First-principles data

(-111) surface of monoclinic HfO2, originally clean, then Cl-substituted (O replaced by 2 Cl, 3.1 per nm²), recoil ejection of HfCl from the surface, single trajectory, E_recoil = 25.31 eV, HfCl with its bridging ligands kicked collectively along the outward normal, 4 Hf–O + 1 Hf–Cl + 1 Cl–Hf bonds to the surface, Hf depth 2.33 Å below the top atom, cell area 1.31 nm², 0 K, leaving fragment = kicked atoms + ligands still attached − any lost | r2SCAN molecular dynamics | decelerating force on the departing fragment at 10.63 fs: 5.93 eV/Å | decelerating force on the departing fragment at 22.72 fs: 6.71 eV/Å | decelerating force on the departing fragment at 35.86 fs: 6.46 eV/Å | decelerating force on the departing fragment at 49.74 fs: 6.63 eV/Å | decelerating force on the departing fragment at 64.61 fs: 5.97 eV/Å | decelerating force on the departing fragment at 81.33 fs: 3.92 eV/Å